crystal	space group	case	theory	remark	result
amorphous Al2O3 film on amorphous InGaZnO4	-	Sn on Ga's site with added H (charge +2; 1.1 Å into the amorphous InGaZnO4 from the interface; nearest its centre are O at 0.9 Å, H at 1.2 Å and Sn at 1.2 Å) in a stack	PBEsol on HSE06 geometries	atoms' shifts narrowly missed their lab check; one small model of the interface; includes a wider rearrangement of the stack	defect-induced O 1s core-level binding-energy shift without final-state effects, for an individual atom 0.9 Å from the defect centre 0.64 eV; defect-induced O 1s core-level binding-energy shift without final-state effects, for an individual atom 2.2 Å from the defect centre 0.23 eV; defect-induced O 1s core-level binding-energy shift without final-state effects, for an individual atom 2.5 Å from the defect centre 0.53 eV; defect-induced O 1s core-level binding-energy shift without final-state effects, for an individual atom 2.6 Å from the defect centre 0.41 eV; defect-induced Zn 2p core-level binding-energy shift without final-state effects, for an individual atom 2.7 Å from the defect centre 0.12 eV; defect-induced O 1s core-level binding-energy shift without final-state effects, for an individual atom 3.0 Å from the defect centre 0.31 eV
Si0.5Ge0.5(100) with every Si–Ge dimer saturated by OH (on Si) and H (on Ge), adjacent dimers in a row oppositely oriented	-	N atom (in C11H24N3Zr; bonded to H, 2 C and Zr) of reacted ZrCp(NMe2)3 (turned into C11H24N3Zr (with H from the slab, on O)), coverage 0.82 per nm²	PBEsol ΔSCF on r2SCAN+rVV10 geometries	its lab check passed, but had no case like this; one random arrangement of the alloy; other products may be lower	N 1s BE (vs. E_vac of the adsorbate-free surface, one-point calibration to experiment) 404.47 eV
the intermediate in the aqueous oxidation of the Si-H bond of SiH(GeH3)2-H (a cluster model of SiGe) by ClO⁻	-	3 further explicit waters, etchant at 1 mol/L, multistep oxidation; at this point: adduct	ωB97M-V/SMD//B3LYP-D4	-	Wiberg bond order between the central Si and the leaving H 0.91; net atomic charge of the silicon centre from intrinsic atomic orbitals 0.53 e; IAO partial charge of the leaving hydrogen atom -0.16 e; WBI of the newly formed Si–O bond 0.34
the reaction Al(CH3)2* + RuCl4* → Al(CH3)2Cl* + RuCl3* on Al/Ru-terminated RuAl(110)	-	-	rev-vdW-DF2	this method missed its lab check	ETS − EIS, with the reactants adsorbed separately as the initial state 0.56 eV
monoclinic hafnium oxide	-	Sn–Cu complex (Sn_Hf–Cu_i), in its lowest form at each charge	HSE06	not checked against measurements	trace of the relaxation volume tensor for q = -1, EF at the VBM 18.6 Å3; charge-state -1 relaxation volume, Fermi level pinned to the conduction band edge 18.5 Å3; linear strain dependence of the formation energy under in-plane biaxial tension on (001), defect charge -1, Fermi level pinned at the valence band edge -350 meV/%; linear coefficient of E_f(ε) for uniaxial stress in the [100] direction, ε > 0 in tension, charge state -1, εF at the VBM -144 meV/%
AlN:Ga,Y (4.17 and 4.17 cat%, respectively), layered hexagonal structure with the layers fixed flat	-	stress-free, one quasi-random Al44Ga2Y2N48 cell	LDA	not checked against measurements	energy difference from the wurtzite phase, E − E_wurtzite 196.4 meV per formula unit
Re diffusion in the Σ9 symmetric tilt grain boundary of fcc Ir with (221) boundary plane and [1-10] tilt axis	-	-	RPBE	the same calculation in r2SCAN missed its lab check	Q ∥ [1-10] (incl. any defect formation) 3.24 eV; Q ∥ [11-4] (incl. any defect formation) 3.24 eV
bare C54-TiSi2(001)	-	N atom (in C6H18HfN3; bonded to 2 C and Hf, and to Ti of the surface; one of 2 alike) of reacted HfCp(NMe2)3 (split into C6H18HfN3 (on Si and Ti) and C5H5 (on Ti)), coverage 0.64 per nm²	RPBE ΔSCF on r2SCAN+rVV10 geometries	not checked against measurements; the thin slab distorts; the surface is metastable, as it has a lower form; other products may be lower	core-level N 1s binding-energy shift (relative to N bonded to 2 C and Hf in gaseous HfCp(NMe2)3, a mean over 3 such atoms, after adding the adsorbate-free surface's work function) -0.77 eV
Si(111) covered with hydrogen except at the reacting site	-	band of the wag of SiH2 bonded to two Si (one mode per cell) at the reacting site after the step Si2H6(g) → Si2H5* + H* (at two neighbouring top atoms (bare Si and bare Si)), 1.2 nm² cell	rev-vdW-DF2	not checked against measurements; the product may have lower forms	infrared intensity I⊥ (per cell, field perpendicular to the surface plane) 65 km/mol
GaAlSb2	P-4m2	substitutional K on the Al site, an ordered alloy	DD-RSH-CAM	a further charge may be stable	most positive stable charge 0.00 e; lowest stable charge state q -2 e
Mo	Im-3m	cleavage through a sheet of Ag on Mo sites in the (100) plane, 2.52 Ag per nm² or 1 per 4 primitive cells of the plane, neutral cell, cut between atomic planes 1.58 Å apart	PBEsol on rescaled r2SCAN geometries	not checked against measurements; may be of another magnetic state	energy per unit cross-sectional area to cleave into two relaxed surfaces 5.93 J m⁻²
gas-phase protolysis Mo(CH2CHCH2)Cp(CO)2 + (CH3)3CNH2 → Mo((CH3)3CNH)Cp(CO)2 + CH3CHCH2	-	-	ωB97M-V//ωB97X-D3(BJ)	this method missed its lab check on transition metals' reaction enthalpies	ΔH_rxn at 298 K 45.3 kJ mol⁻¹; ΔG of reaction at 100 °C and 1 bar 40.0 kJ mol⁻¹; ΔG of reaction at 200 °C and 1 bar 39.2 kJ mol⁻¹; ΔG of reaction at 300 °C and 1 bar 38.7 kJ mol⁻¹; ΔG of reaction at 400 °C and 1 bar 38.2 kJ mol⁻¹